Simulation summary

Q: What does mBEEF give for a Sb(Ga)^{0} center (site 2 of 4) in AsGa8Sb7 (#3) (32-atom cell, from the pure elements) (remark: doubtful: it includes the strain energy of another functional's geometry)?
A: The defect formation energy is 1.92 eV.

Q: What does r²SCAN give for an As(Te) center in KTe2Tl (#140) (1 in 16)?
A: The a is 8.692 Å, the length of lattice vector c is 7.515 Å, the average bond length at the dopant site (2 nearest neighbors) is 2.712 Å and the relative change in volume per atom is -0.899 %.

Q: What does r2SCAN+D3(BJ)-ATM give for a Cd(Ga) center (site 3 of 4) in Ga9Mg2Zn (#123) (1 in 18)?
A: The density of states N(E) averaged over approximately EF ± 0.4 eV is 0.325 states/eV per atom.

Q: What does BEEF-vdW give for a TeZn(010) slab (#59) (19.8 Å film)?
A: The VBM depth below vacuum is 5.31 eV.
Measurements on TeZn (phase not stated) find an ionisation energy of 5.76 eV (photothreshold).

Task: estimate the LDA result for the (110) surface of TiV2Ru (F-43m) (6.4 Å film).
Answer: electron work function 4.36 eV

Task: estimate the HSE06 result for a Cr(Nb) center in rocksalt CNb (1 in 16).
Answer: density of states N(E) averaged over approximately EF ± 0.4 eV 0.299 states/eV per atom, electron spin polarization in an energy window around EF 0.22 % and largest on-site spin moment 2.552 μ_B

Q: What does PBEsol+D3(BJ) give for a Ga(Ge) center (site 2 of 2) in Ge3O8Sn (#5) (1 in 6)?
A: The total spin moment per cell is 1 μ_B and the largest on-site spin moment is 0.160 μ_B.

Q: What does LDA give for a Va(N)^{0} center (site 2 of 5) in C2N5V2Zr5 (#1) (28-atom cell, from the pure elements) (remark: doubtful: it includes the strain energy of another functional's geometry)?
A: The defect formation energy is 3.15 eV.

Q: What does LDA give for a V(Ge)^{0} center (site 3 of 4) in Ge2Si3 (#8) (30-atom cell, Ge-rich) (remark: doubtful: it includes the strain energy of another functional's geometry)?
A: The defect formation energy is 3.70 eV.

Task: estimate the r²SCAN result for an AgIn3La2(11-20) slab (#156) (4.9 Å film).
Answer: electron work function 3.69 eV

Q: What does N12 give for Ge3MoSi3W2 (#38) (remark: doubtful: it includes the strain energy of another functional's geometry)?
A: The mixing energy relative to WGeSi and MoGeSi in the Fmm2 structure is -2.014 meV atom⁻¹.

Task: estimate the r²SCAN result for a BrF2K3(100) slab (#71) (6.4 Å film).
Answer: conduction band minimum below the vacuum level 0.99 eV

Task: estimate the HSE06 result for a neutral Mn-on-Zn antisite in ZnMn3O7 (R-3) (44-atom cell, from the pure elements) (remark: not the ground state; doubtful: it includes the strain energy of another functional's geometry).
Answer: defect formation energy -0.79 eV

Task: estimate the PET-OMat-S (machine-learned potential) result for Mn2S8TiV (#2) (remark: doubtful: it includes the strain energy of another functional's geometry).
Answer: mixing energy relative to TiMnS4 and VMnS4 in the C2/m structure 3.413 meV atom⁻¹

Task: estimate the r²SCAN result for the (001) surface of LaCrF6 (Fm-3m) (8.4 Å film).
Answer: VBM depth below vacuum 6.73 eV

Q: What does EAM (force field) give for an AlCu5(10-10) slab (#189) (7.6 Å film)?
A: The surface energy is 1.53 J m-2.

Q: What does vdW-DF2 give for a V(Ru)^{0} center in Al3PtRu2 (#65) (24-atom cell)?
A: The density of states N(E) averaged over approximately EF ± 0.4 eV is 0.300 states/eV per atom.

Q: What does r2SCAN+rVV10 give for NbO6Sr2Ta (#225)?
A: The mean atomic volume is 13.1 Å^3/atom.

Q: What does HSE06 give for a CuScSe2(100) slab (#12) (12.5 Å film)?
A: The theoretical electronic band gap is 1.56 eV.

Q: What does HSE06 give for Bi substituting for Zr in Zr3O (R-3c) (1 in 24) (remark: doubtful: it includes the strain energy of another functional's geometry)?
A: The energy of substitution is 1.36 eV.

Q: What does r²SCAN give for AcBiNa2Se4 (#10)?
A: The a is 7.451 Å, the length of lattice vector b is 4.362 Å and the length of lattice vector c is 7.525 Å.

Q: What does r²SCAN give for Ba2CuPt3 (#166)?
A: The elastic stiffness c33 is 154.6 GPa, the elastic stiffness c44 is 25.35 GPa, the Poisson's ratio νH in the Hill approximation is 0.344, the longitudinal wave velocity of the polycrystalline aggregate is 3.435 km s⁻¹, the S-wave velocity of the polycrystalline material is 1.674 km s⁻¹ and the Debye temperature from elastic constants is 203.2 K.

Q: What does r2SCAN+rVV10 give for the (100) surface of LaCo2P2 (P4/nmm) (6.0 Å film) (remark: doubtful)?
A: The electron work function is 3.74 eV.

Q: What does HSE12 give for a CaGa3Zn(100) slab (#119) (8.3 Å film)?
A: The theoretical electronic band gap is 0.00 eV.

Q: What does r²SCAN give for a Li(i)^{0} center in Al3GaIn3P7 (#44) (28-atom cell, from the pure elements) (remark: doubtful)?
A: The defect formation energy is 0.55 eV.

Task: estimate the PET-OMat-S+D3(BJ) (machine-learned potential) result for Bi6PSbSi4Zn4 (#1).
Answer: S-wave velocity of the polycrystalline material 1.875 km s⁻¹ and Debye temperature from elastic constants 204.5 K

Q: What does GGA-PBEsol give for GaPt2Sc2 (#71)?
A: The mean atomic volume is 17.8 Å^3/atom.

Task: estimate the GGA-PBEsol result for an Ag4CaP2(001) slab (#136) (4.1 Å film).
Answer: conduction band minimum below the vacuum level 4.11 eV

Q: What does PET-OMat-S (machine-learned potential) give for AuSr2Zn3 (#44)?
A: The mean atomic volume is 25.6 Å^3/atom.

Q: What does HSE06 give for a V(Br)^{0} center in a sheet of AgBrCl (36-atom cell, from the pure elements) (remark: doubtful: it includes the strain energy of another functional's geometry)?
A: The defect formation energy is 0.03 eV.

Q: What does HSE06 give for a Co5Mo(10-10) slab (#189) (3.8 Å film)?
A: The magnetization M is 1.82 μB/atom.

Q: What does optB86b-vdW give for a V(S)^{0} center (site 2 of 2) in S3Te4Zn7 (#44) (28-atom cell, from the pure elements) (remark: doubtful: it includes the strain energy of another functional's geometry)?
A: The defect formation energy is 3.40 eV.